DFT results

At the MACE-MPA-0 (machine-learned potential) level, Pd4AuIn (space group C2/m) shows a formation enthalpy of -0.32 eV/atom.

According to HSE, ZrTiSi3 (space group Cmmm) has a formation enthalpy of -0.38 eV/atom.